According to rev-vdW-DF2, MoCl4 adsorbed on Mo(321) (remark: some starts fell apart, so it may be short-lived) has a shortest bond from adsorbate Mo to surface Mo of 2.44 Å, a shortest bond from adsorbate Cl to surface Mo of 2.49 Å and a longest Mo-Cl bond length within the adsorbate of 2.60 Å.